First-principles data

Within r²SCAN+rVV10, tetragonal Hg₂SiTe₄ (101) [I4̄] (remark: may be polar) is found to have a specific surface energy of 0.42 J m⁻².